Computed values

r²SCAN ΔSCF on r²SCAN+rVV10 geometries run on pristine monoclinic HfO2(001), surface Hf atom (bonded to 4 O, and to Cl of the adsorbate; 0.9 Å below the adsorbate-free surface's top heavy atom) beside reacted SiMe3Cl (split into C3H9Si (on O) and Cl (on Hf)), coverage 0.95 per nm² (remark: its lab check passed, but had no case like this; the surface is metastable, as it has a lower form; its calibration, in a metal, may not carry over; other products may be lower; less sure for a transition metal in a compound) finished: hafnium 4f7/2 ionisation energy referred to the adsorbate-free surface's vacuum level after calibration against a single measured line = 22.12 eV